{"formula": "BaSn2Bi2", "sg": "R-3m", "xc": "HSE06 with spin-orbit coupling", "E_inv (HSE06, negative for inverted bands) [eV]": -0.42}
{"formula": "HfTe5", "sg": "Cmcm", "xc": "HSE06 with spin-orbit coupling", "E_inv (HSE06, negative for inverted bands) [eV]": -0.53, "energy gap E_g from HSE06 with spin-orbit interaction [eV]": 0.00, "topologically nontrivial band gap calculated with HSE06 [eV]": 0.00}
{"formula": "SrCaIn4Sb2As2", "sg": "P2_1/m", "xc": "HSE06 with spin-orbit coupling", "E_inv (HSE06, negative for inverted bands) [eV]": 0.98, "energy gap E_g from HSE06 with spin-orbit interaction [eV]": 0.65}
{"formula": "zinc-blende HgSe", "sg": "F-43m", "xc": "HSE06 with spin-orbit coupling", "E_inv (HSE06, negative for inverted bands) [eV]": -0.34, "energy gap E_g from HSE06 with spin-orbit interaction [eV]": 0.00, "topologically nontrivial band gap calculated with HSE06 [eV]": 0.00}